compound	system	functional	remark	pseudocubic short-axis length [Å]	intermediate edge length of the pseudocubic cell [Å]	length of the longest pseudocubic cell edge [Å]
monoclinic ZrO2, space group P21/c, with Gd on 12.5% and Nb on 12.5% of cation sites	stress-free, one quasi-random Zr24Gd4Nb4O64 cell	r2SCAN+rVV10	not checked against measurements	5.139	5.266	5.287